HfW3B4 in Pmm2; WC; density of states N(E) averaged over approximately EF ± 0.2 eV: 0.331 states/eV per atom
Pt4Pd3In in I4/mmm; WC; density of states N(E) averaged over approximately EF ± 0.2 eV: 1.282 states/eV per atom
HfNb2TiN2 in Pm; PBEsol; density of states N(E) averaged over approximately EF ± 0.2 eV: 0.440 states/eV per atom; shear modulus (VRH average): 121.5 GPa; Hill Young's modulus EH: 310.1 GPa; Drude plasma energy ħω_p averaged over directions: 2.973 eV; ρ0λ averaged over transport directions: 19.52 10⁻¹⁶ Ω m²; Poisson's ratio νH in the Hill approximation: 0.277
ZrPd5Ga in P4/mmm; PBEsol; density of states N(E) averaged over approximately EF ± 0.2 eV: 0.173 states/eV per atom; shear modulus (VRH average): 71.85 GPa; Hill Young's modulus EH: 189.6 GPa; C11: 249.6 GPa; C12: 140.9 GPa; C13: 139.7 GPa
NaCs4NBr2 in R-3m; r²SCAN; density of states N(E) averaged over approximately EF ± 0.2 eV: 0.713 states/eV per atom
Sc3Ru2Al in P4/mmm; PBEsol; density of states N(E) averaged over approximately EF ± 0.2 eV: 0.503 states/eV per atom; shear modulus (VRH average): 60.31 GPa; Hill Young's modulus EH: 154.9 GPa; C11: 222.4 GPa; C12: 75.22 GPa; C13: 84.51 GPa
NiPtSb2 in P-3m1; WC; density of states N(E) averaged over approximately EF ± 0.2 eV: 0.556 states/eV per atom; average vF: 6.374 10⁵ m/s
LaHfAu2Ga2 in P-6m2; SCAN+rVV10; density of states N(E) averaged over approximately EF ± 0.2 eV: 0.637 states/eV per atom